First-principles data

[rev-vdW-DF2//r²SCAN+rVV10] hydroxylated wurtzite ZnO(0001) carrying 5.6 μ-OH per nm², after 3.7 HCl per nm² were adsorbed, reaction HCl(g) → HCl(surface, split or whole), 1.08 nm² surface cell (remark: not checked against measurements; a rebuilt layer, which a real surface needn't reach; the polar slab has an unscreened field): mean ΔE_rxn from zero up to this coverage = -2.03 eV, ΔE_r averaged over the coverage interval starting at 1.9 nm⁻² and ending at this coverage = -1.86 eV
[RPBE//r²SCAN+rVV10] H-covered Al(110) at a coverage of 17.8 H atoms/nm², starting from the clean surface, reaction 1/2 H2(g) → H(surface), 0.90 nm² surface cell (remark: r2SCAN+rVV10 missed its lab check; a rebuilt layer, which a real surface needn't reach): mean ΔE_rxn from zero up to this coverage = 0.14 eV, ΔE_r averaged over the coverage interval starting at 13.3 nm⁻² and ending at this coverage = 0.19 eV
[r²SCAN+rVV10] initially bare monoclinic HfO2(-111), after adsorbing 3.1 HF per nm², reaction HF(g) → HF(surface, split or whole), 1.31 nm² cell (remark: not checked against measurements; a rebuilt layer, which a real surface needn't reach): mean ΔE_rxn from zero up to this coverage = -2.11 eV, ΔE_r averaged over the coverage interval starting at 1.5 nm⁻² and ending at this coverage = -2.00 eV
[rev-vdW-DF2//r²SCAN+rVV10] N-covered Ir(111) at a coverage of 15.7 N atoms/nm², starting from the clean surface, reaction 1/2 N2(g) → N(surface), 0.76 nm² surface cell (remark: r2SCAN+rVV10 missed its lab check; a rebuilt layer, which a real surface needn't reach): mean ΔE_rxn from zero up to this coverage = 0.70 eV, ΔE_r averaged over the coverage interval starting at 11.8 nm⁻² and ending at this coverage = 1.22 eV
[RPBE//r²SCAN+rVV10] hydroxylated anatase TiO2(001) (4.7 terminal OH nm⁻²) after exchange of 3.1 OH nm⁻² for F, reaction OH(surface) + 1/2 F2(g) → F(surface) + 1/2 O2(g) + 1/2 H2(g), 1.28 nm² surface cell (remark: not checked against measurements; a rebuilt layer, which a real surface needn't reach): mean ΔE_rxn from zero up to this coverage = -0.85 eV
[RPBE//r²SCAN+rVV10] initially bare Cu(110), after adsorbing 5.6 I per nm², reaction HI(g) → I(surface) + 1/2 H2(g), 0.72 nm² cell (remark: r2SCAN+rVV10 missed its lab check): mean ΔE_rxn from zero up to this coverage = -1.29 eV
[rev-vdW-DF2//r²SCAN+rVV10] rearranged form of bare β-Si3N4(0001), after replacing 2 N by 3 O at 0.7 places per nm², reaction 2 N(surface) + 3 H2O(g) → 3 O(surface) + 2 NH3(g), 1.50 nm² surface cell (remark: not checked against measurements; its edge-sharing tetrahedra may be unusually reactive): mean ΔE_rxn from zero up to this coverage = -4.36 eV
[r²SCAN+rVV10] 2×1 dimer-reconstructed (100) face of Si0.5Ge0.5, with one H bonded to each dimer atom, once it has adsorbed 0.8 × 10¹⁴ O cm⁻², reaction 1/2 O2(g) → O(surface), 1.23 nm² surface cell (remark: this method missed its lab check on metals; a rebuilt layer, which a real surface needn't reach; one random arrangement of the alloy): mean ΔE_rxn from zero up to this coverage = -3.62 eV
[rev-vdW-DF2//r²SCAN+rVV10] H-covered Ni(110) at a coverage of 1.5 H atoms/nm², starting from the clean surface, reaction H(g) → H(surface), 0.68 nm² surface cell (remark: r2SCAN+rVV10 missed its lab check; its electronic state is in doubt): mean ΔE_rxn from zero up to this coverage = -2.81 eV
[HSE06//r²SCAN+rVV10] initially bare Si(100), with buckled dimers (p(2×2)), after adsorbing 3.4 H per nm², reaction H(g) → H(surface), 1.18 nm² cell (remark: r2SCAN+rVV10 missed its lab check on metals): mean ΔE_rxn from zero up to this coverage = -3.34 eV
[rev-vdW-DF2//r²SCAN+rVV10] α-cristobalite SiO2(101) with 4.9 single silanols per nm², after adsorbing 3.7 HF per nm², reaction HF(g) → HF(surface, split or whole), 1.63 nm² cell (remark: not checked against measurements): mean ΔE_rxn from zero up to this coverage = -0.86 eV, ΔE_r averaged over the coverage interval starting at 2.5 nm⁻² and ending at this coverage = -0.59 eV
[RPBE//r²SCAN+rVV10] I-covered Pt(111) at a coverage of 5.0 I atoms/nm², starting from the clean surface, reaction 1/2 I2(g) → I(surface), 0.80 nm² surface cell (remark: r2SCAN+rVV10 missed its lab check; r2SCAN+rVV10's magnetism here may be an artefact): mean ΔE_rxn from zero up to this coverage = -0.94 eV, ΔE_r averaged over the coverage interval starting at 3.7 nm⁻² and ending at this coverage = -0.63 eV